{"compound": "γ-InSe", "space_group": "R3m", "system": "interstitial N", "method": "hybrid DFT (HSE06)", "remark": "a lower state may be missing; this method missed its lab check", "lowest stable charge [e]": -1}